* CrF3 in R-3c, neutral interstitial H (H(i)), 32-atom simulation cell: GGA-PBE calculated max. energy gap near E_F 1.121 eV, calculated gap between the highest occupied and lowest unoccupied levels 0.000 eV